Computed values

| Formula | Symmetry | Theory | Result |
|---|---|---|---|
| In2Pt9Mn | P4/mmm, tetragonal | r2SCAN + SOC | magnetocrystalline anisotropy K -0.92 MJ/m³; magnetic anisotropy energy (MAE) -1.1 meV per magnetic atom |
| Ir2NiCr | I4/mmm, tetragonal | r2SCAN + SOC | magnetocrystalline anisotropy K -2.69 MJ/m³; magnetic anisotropy energy (MAE) -0.44 meV per magnetic atom |
| In5CrMg | P4/mmm, tetragonal | r2SCAN + SOC | magnetocrystalline anisotropy K 0.090 MJ/m³; magnetic anisotropy energy (MAE) 0.094 meV per magnetic atom |
| Pt2NiCo | Cmmm, orthorhombic | r2SCAN + SOC | magnetocrystalline anisotropy K 2.51 MJ/m³; magnetic anisotropy energy (MAE) 0.42 meV per magnetic atom; μ₀H_K 7.6 T; magnetic hardness parameter 2.14; theoretical maximum energy product 137 kJ/m³ |
| InVCo2 | P4/mmm, tetragonal | r2SCAN + SOC | magnetocrystalline anisotropy K -0.22 MJ/m³; magnetic anisotropy energy (MAE) -0.037 meV per magnetic atom |
| C2H7GdO8S | P-1, triclinic | r2SCAN + SOC | magnetocrystalline anisotropy K 0.047 MJ/m³; magnetic anisotropy energy (MAE) 0.051 meV per magnetic atom |
| Cr2MnAg2S6 | C2/m, monoclinic | r2SCAN + SOC | magnetocrystalline anisotropy K 0.032 MJ/m³; magnetic anisotropy energy (MAE) 0.015 meV per magnetic atom |
| Rh3Mn2Si | Cmmm, orthorhombic | r2SCAN + SOC | magnetocrystalline anisotropy K 0.22 MJ/m³; magnetic anisotropy energy (MAE) 0.055 meV per magnetic atom; μ₀H_K 0.41 T |
| Hf6MnIn2 | P-62m | r2SCAN + SOC | magnetocrystalline anisotropy K 0.53 MJ/m³; magnetic anisotropy energy (MAE) 0.63 meV per magnetic atom |
| Co2Y2La3 | C2/m, monoclinic | r2SCAN + SOC | magnetocrystalline anisotropy K 0.11 MJ/m³; magnetic anisotropy energy (MAE) 0.067 meV per magnetic atom |
| CaCrNiP2 | I-4m2 | r2SCAN + SOC | magnetocrystalline anisotropy K 0.33 MJ/m³; magnetic anisotropy energy (MAE) 0.17 meV per magnetic atom; μ₀H_K 3.0 T; magnetic hardness parameter 2.30; theoretical maximum energy product 16 kJ/m³ |
| Pt9RhSc2 | P4/mmm, tetragonal | r2SCAN + SOC | magnetocrystalline anisotropy K -4.00 MJ/m³; magnetic anisotropy energy (MAE) -4.6 meV per magnetic atom |
| GaV5 | Cmmm, orthorhombic | r2SCAN + SOC | magnetocrystalline anisotropy K 0.017 MJ/m³; magnetic anisotropy energy (MAE) 0.0021 meV per magnetic atom |
| Fe5Zn2Al | I4/mmm | r2SCAN + SOC | magnetocrystalline anisotropy K -1.05 MJ/m³; magnetic anisotropy energy (MAE) -0.13 meV per magnetic atom |
| SnPdV6 | Pm-3, cubic | r2SCAN + SOC | magnetocrystalline anisotropy K -0.21 MJ/m³; magnetic anisotropy energy (MAE) -0.026 meV per magnetic atom |
| C32H26Mn2N4O10 | P-1, triclinic | r2SCAN + SOC | magnetocrystalline anisotropy K 0.027 MJ/m³; magnetic anisotropy energy (MAE) 0.058 meV per magnetic atom |
| VCrO3 | R-3, rhombohedral | r2SCAN + SOC | magnetocrystalline anisotropy K -0.58 MJ/m³; magnetic anisotropy energy (MAE) -0.089 meV per magnetic atom |
| ZnCuRhMn | I-4m2, tetragonal | r2SCAN + SOC | magnetocrystalline anisotropy K -0.12 MJ/m³; magnetic anisotropy energy (MAE) -0.039 meV per magnetic atom |
| AuFeSrP | P4/nmm, tetragonal | r2SCAN + SOC | magnetocrystalline anisotropy K 0.24 MJ/m³; magnetic anisotropy energy (MAE) 0.12 meV per magnetic atom |
| Zr2Fe3Si | P63/mmc | r2SCAN + SOC | magnetocrystalline anisotropy K -0.45 MJ/m³; magnetic anisotropy energy (MAE) -0.083 meV per magnetic atom |
| NiCu | P4/nmm | r2SCAN + SOC | magnetocrystalline anisotropy K -0.19 MJ/m³ |
| Zn4Cu5V | P4/mmm, tetragonal | r2SCAN + SOC | magnetocrystalline anisotropy K -0.0098 MJ/m³; magnetic anisotropy energy (MAE) -0.0077 meV per magnetic atom |
| AlNi15Fe4 | P4/mmm, tetragonal | r2SCAN + SOC | magnetocrystalline anisotropy K -0.10 MJ/m³; magnetic anisotropy energy (MAE) -0.0078 meV per magnetic atom |
| Ru2Zr | Fd-3m, cubic | r2SCAN + SOC | magnetocrystalline anisotropy K -0.40 MJ/m³; magnetic anisotropy energy (MAE) -0.081 meV per magnetic atom |
| CoNaKO3 | C2/c, monoclinic | r2SCAN + SOC | magnetocrystalline anisotropy K 0.84 MJ/m³; magnetic anisotropy energy (MAE) 0.42 meV per magnetic atom |
| Zn2IrMn | P4/mmm, tetragonal | r2SCAN + SOC | magnetocrystalline anisotropy K 0.15 MJ/m³; magnetic anisotropy energy (MAE) 0.051 meV per magnetic atom |
| MnCaOS | Cmc2_1, orthorhombic | r2SCAN + SOC | magnetocrystalline anisotropy K 0.010 MJ/m³; magnetic anisotropy energy (MAE) 0.0046 meV per magnetic atom |
| BiCo5Zr12 | Immm, orthorhombic | r2SCAN + SOC | magnetocrystalline anisotropy K 0.013 MJ/m³; magnetic anisotropy energy (MAE) 0.0057 meV per magnetic atom |
| NiRh2 | Immm | r2SCAN + SOC | magnetocrystalline anisotropy K 2.21 MJ/m³; magnetic anisotropy energy (MAE) 0.18 meV per magnetic atom; μ₀H_K 11 T; magnetic hardness parameter 3.19; theoretical maximum energy product 54 kJ/m³ |
| CsBeCrSe3 | Cmcm | r2SCAN + SOC | magnetocrystalline anisotropy K 0.024 MJ/m³; magnetic anisotropy energy (MAE) 0.022 meV per magnetic atom |
| MgNi2 | P63/mmc | r2SCAN + SOC | magnetocrystalline anisotropy K 0.11 MJ/m³; magnetic anisotropy energy (MAE) 0.013 meV per magnetic atom; μ₀H_K 1.1 T; magnetic hardness parameter 1.43; theoretical maximum energy product 13 kJ/m³ |
| InGeIrO6 | P-31c, trigonal | r2SCAN + SOC | magnetocrystalline anisotropy K -7.45 MJ/m³; magnetic anisotropy energy (MAE) -4.7 meV per magnetic atom |